Li2TaNbO6 (R3) by r²SCAN (remark: doubtful: it includes the strain energy of another functional's geometry) => energy of mixing from LiTaO3 and LiNbO3 in the R3c structure 2.119 meV/atom